DFT results

DFT-LDA gives an Ag dopant on a Cd site in gamma-H2CdO2 (on 1 of 6 sublattice sites) (remark: doubtful: it includes the strain energy of another functional's geometry) a substitution energy of 2.52 eV.
r²SCAN+rVV10 predicts that a sheet of Hf4ZrS4Se6 has an ionization energy of 6.14 eV.
rev-vdW-DF2 predicts that HfZr2TiSe8 in P3m1 has a theoretical gap between filled and empty levels of 0.046 eV.
r2SCAN meta-GGA gives Zr2Nb2Fe4AsP3 in Pm a volume of 13.5 Å³/atom.
r2SCAN meta-GGA predicts that LaAgGa6 in P4/mmm has a density of states within about 0.4 eV of the Fermi level of 0.251 states/eV per atom.
DFT-LDA predicts that GeScBiTe4 in I-4m2 (remark: doubtful: the cell and its end members may not have kept one structure) has an energy of mixing from GeSc2Te4 and GeBi2Te4 in the I-4m2 structure of 28.95 meV/atom.
PBEsol+DMFT gives Mg substituting for Fe in Heusler FeCo2Ge in Fm-3m (1 in 8) a largest lasting moment of a d shell in the paramagnet of 2.601 μB and a largest instantaneous moment of a d shell of 2.783 μB.
rVV10 gives a neutral missing Pt atom (site 2 of 2) in TiPt4S10 in P-3m1 (cell size N_atoms = 45) a density of states within about 0.4 eV of the Fermi level of 0.373 states/eV per atom.